Simulation summary

A surface Al atom (bonded to 3 O, and to Cl of the adsorbate; 0.4 Å above the adsorbate-free surface's top heavy atom; one of 2 alike) beside the adsorbed product of the step HfCl4 → HfCl3* + Cl* on pristine α-Al2O3(0001) (coverage 0.73 per nm²) was studied in r2SCAN ΔSCF on r2SCAN+rVV10 geometries (remark: its lab check passed, but had no case like this; the product may have lower forms), where its Al 2p3/2 core-level shift with respect to the substrate line equals 0.02 eV, its initial-state contribution to the substrate-referenced aluminum 2p3/2 binding-energy shift equals -0.23 eV and its core-hole screening contribution to the Al 2p3/2 BE shift relative to the substrate signal equals 0.25 eV.